First-principles data

corundum-type In2O3, (0001) facet, t_film = 9.7 Å by HSE06@PBE -> ionization potential (IP) 7.72 eV [measured: In2O3 (Ia-3): ionisation energy = 8.15 eV]
orthorhombic CuGaSTe [I212121], Cl_S, site fraction 1/8 by PBE -> substitution energy 0.72 eV
Ag [Fm-3m] by PBE -> density of electronic states g(E) within roughly 0.4 eV on either side of the Fermi level 0.268 states/eV per atom
MnFeCo2 [Imm2], (010) surface, 4.0 Å film by MEAM (force field) -> γ_surf 1.98 J m-2